[GGA-PBE] Pd2B2O (I4/mmm): formation energy per atom = -0.73 eV/atom
[r2SCAN+rVV10] cesium indium sulfide CsInS2 (C2/c): net magnetization = 0.00 μ_B/atom